PBEsol predicts that CaAgGa3 (I-4m2, #119) has a volume of 19.4 Å³/atom.